With r2SCAN, we obtain for hexagonal dipalladium silicide (Pd2Si) (P-62m, hexagonal) (Fe2P-type structure, in tension along [10-10], other stresses relaxed) (remark: past the first instability in r2SCAN) a true stress σ at a tensile strain of 5% of 5.14 GPa, a true stress σ at a tensile strain of 7.5% of 7.05 GPa, a true stress σ at a tensile strain of 10% of 8.69 GPa, a true stress σ at a tensile strain of 12.5% of 9.33 GPa, a true stress σ at a tensile strain of 15% of 10.1 GPa and a true stress σ at a tensile strain of 17.5% of 11.1 GPa.

With PBEsol, we obtain for CdSe (F-43m) (in tension along [110], other stresses relaxed) a true stress σ at a tensile strain of 1% of 0.44 GPa, a true stress σ at a tensile strain of 2.5% of 1.09 GPa, a true stress σ at a tensile strain of 5% of 2.09 GPa, a true stress σ at a tensile strain of 7.5% of 3.01 GPa, a true stress σ at a tensile strain of 10% of 3.82 GPa and a true stress σ at a tensile strain of 12.5% of 4.49 GPa.

Calculations on tetragonal titanium(IV) oxide (TiO2) (I41/amd, tetragonal) (anatase structure, in tension along [110], other stresses relaxed) with RPBE (remark: past the first instability in r2SCAN) yield a true stress σ at a tensile strain of 22.5% of 30.7 GPa, a true stress σ at a tensile strain of 25% of 32.7 GPa, a true stress σ at a tensile strain of 27.5% of 34.3 GPa, a true stress σ at a tensile strain of 30% of 35.6 GPa, a true stress σ at a tensile strain of 32.5% of 36.5 GPa and a true stress σ at a tensile strain of 35% of 37.2 GPa.

Calculations on cubic elemental ruthenium (Ru) (Fm-3m, cubic) (under a constant hydrostatic pressure of 4 GPa, in tension along [100], other stresses relaxed, stress and strain counted from the hydrostatic state) with PBEsol yield a true stress σ at a tensile strain of 1% of 3.53 GPa, a true stress σ at a tensile strain of 2.5% of 8.72 GPa and a true stress σ at a tensile strain of 5% of 17.8 GPa.

With PBEsol, we obtain for cubic gallium(III) antimonide (GaSb) (F-43m, cubic) (in tension along [110], other stresses relaxed) a true stress σ at a tensile strain of 22.5% of 6.84 GPa.

With r2SCAN, we obtain for tetragonal barium metatitanate (BaTiO3) (P4mm, tetragonal) (tetragonal perovskite structure, in tension along [101], other stresses relaxed) (remark: in r2SCAN the structure is unstable, or nearly so, even before it's strained) a true stress σ at a tensile strain of 1% of 0.70 GPa, a true stress σ at a tensile strain of 1.38% of 1.30 GPa, a true stress σ at a tensile strain of 1.75% of 1.79 GPa, a true stress σ at a tensile strain of 2.5% of 2.75 GPa, a true stress σ at a tensile strain of 5% of 5.33 GPa and a true stress σ at a tensile strain of 7.5% of 6.98 GPa.

Calculations on an ordered alloy with Ge substituting for 1 of 16 Cu atoms in copper (Cu) (Fm-3m, cubic) (neutral Cu15Ge cell of symmetry Im-3m, in tension along [110], other stresses relaxed) with r2SCAN yield a true stress σ at a tensile strain of 1% of 1.35 GPa, a true stress σ at a tensile strain of 2.5% of 2.93 GPa, a true stress σ at a tensile strain of 5% of 4.47 GPa, a true stress σ at a tensile strain of 6.2% of 4.83 GPa, a true stress σ at a tensile strain of 7.5% of 4.87 GPa and a true stress σ at a tensile strain of 8.1% of 4.78 GPa.

Calculations on cubic indium monoarsenide (InAs) (F-43m, cubic) (in uniaxial strain normal to (111), lateral lattice held) with PBEsol yield a true stress σ at a tensile strain of 16.1% of 9.87 GPa, a true stress σ at a tensile strain of 18% of 9.73 GPa and a true stress σ at a tensile strain of 21% of 8.65 GPa.